Compound	Space group	Method	Atomic volume [Å³ per atom]
Na2PdC2	P-3m1	r²SCAN	17.8
In2SeS	Pmn21	MACE-MPA-0+D3(BJ) (machine-learned potential)	24.7